At the HSE06 level, SrCaIn2Al2Te8 (P422) shows an effective mass of electrons of 0.23 m0.

At the r2SCAN level, LaSb2O4Cl (P4/mmm) shows an effective mass of electrons of 0.30 m0.

According to LDA, Ga3B3As4P2 (P3m1) (remark: doubtful: the gap is so narrow that the bands may be inverted) has an effective mass of electrons of 0.27 m0.

According to PBEsol, Ag3InP2O8 (C2/m) ((001) in-plane biaxial strain of -1.5%) has an effective mass of electrons of 0.46 m0.

According to r2SCAN, ScYAl2O6 (P-3m1) has an effective mass of electrons of 0.43 m0.

According to r2SCAN, scotlandite (lead sulfite) has an effective mass of electrons of 0.69 m0.

At the vdW-DF2 level, Mg3Cd2HgTe6 (Cm) (under uniaxial strain of -3% in the [100] direction) shows an effective mass of electrons of 0.09 m0.

According to PBEsol, Zr3Pt2NiGe3 (P3m1) has an effective mass of electrons of 1.11 m0.